Compound	Symmetry	System	Functional	Remark	Result
Be2Cd2Se3Te	Pm, monoclinic	-	PBEsol	-	calculated Eg^dir 0.635 eV
LaScNi2Sn2	P-3m1, trigonal	+1.5% shear, axes [11-20] and [0001]	PBEsol	-	calculated electronic band gap 0.00 eV
Ga2NAs	R3m	at 12 GPa	HSE06	-	DOS near EF (about ±0.2 eV) 0.085 states/eV per atom
LaSb2O4Cl	P4/mmm, tetragonal	fixed LuSb2O4Cl cell	HSE06	-	calculated Eg^dir 2.353 eV
CaSc2HfO6	R-3, rhombohedral	-	HSE06	-	heat of formation -3.54 eV/atom
Mg2ZnP2	P3m1, trigonal	-	PBEsol	-	heat of formation -0.52 eV/atom
Ca2VAsO7	Cm, monoclinic	-0.5% [100] uniaxial strain	HSE06	-	calculated electronic band gap 5.29 eV
VFe4AlSi2	R-3m, rhombohedral	(10-10) plane strained biaxially by -1.5%	HISS	-	average volume per atom 10.1 Å^3/atom
AlPS4	I-4	+1% biaxial strain in the (001) plane	rSCAN	-	strain energy per atom 0.269 meV/atom; mean in-plane stress (negative in compression) 0.228 GPa
RbClF6	R-3m, rhombohedral	-	PBEsol	doubtful	effective mass of electrons 3.18 m₀
LiHSe	Cc, monoclinic	+0.8% [001] uniaxial strain	HSE06	-	average volume per atom 18.4 Å^3/atom
Cs2MoF5	P4/mmm, tetragonal	(001) plane strained biaxially by -0.75%	LDA	not the ground state	maximum local spin moment 2.517 μB
WAlO4	C2/m, monoclinic	-	vdW-DF3-opt2	-	calculated Eg^dir 1.153 eV
AtCl3	Cmc21, orthorhombic	-	r2SCAN+D3(BJ)	-	calculated Eg^dir 1.583 eV
BaAuMg2Si	I4mm	on the lattice of BaAuIn2Si	PBEsol	-	bulk resistivity × MFP, c direction 15.53 10⁻¹⁶ Ω m²
MoSiB4	Immm, orthorhombic	-	LDA	doubtful: it includes the strain energy of another functional's geometry	heat of formation 0.05 eV/atom
HfZrSnSe5Te	Cm	-	rVV10	-	B0 30 GPa
Pt4Pd6LiCu	I4/mmm, tetragonal	-	HSE06	-	heat of formation -0.14 eV/atom
GaAl2As2P	I-4m2, tetragonal	-	PET-MAD-S 1.6 (machine-learned potential)	-	arithmetic mean of the Voigt and Reuss shear moduli 42.16 GPa; Young's modulus (Voigt–Reuss–Hill average) 105.2 GPa; elastic constant C11 133.8 GPa; elastic constant C12 24.18 GPa; elastic constant C13 50.66 GPa; elastic constant C33 106.5 GPa
Ta2CrMn2Re	C2/m, monoclinic	-	r2SCAN+rVV10	doubtful	DOS near EF (about ±0.2 eV) 0.778 states/eV per atom; spin polarization P close to the Fermi level 27.56 %; maximum local spin moment 2.523 μB
W2TiMoSe8	Pmm2, orthorhombic	-	r2SCAN+rVV10	-	DOS near EF (about ±0.4 eV) 0.292 states/eV per atom
YScCuAg	P4mm	-	PET-MAD-S 1.6 (machine-learned potential)	-	average volume per atom 20.4 Å^3/atom
SrSc2ZrO6	P-3m1, trigonal	-	PBEsol	-	heat of formation -3.35 eV/atom
AgCd2Ga	R3m, rhombohedral	fixed AgZn2Ga cell	optB88-vdW	-	DOS near EF (about ±0.2 eV) 0.256 states/eV per atom; average electron speed at the Fermi level 10.64 10⁵ m/s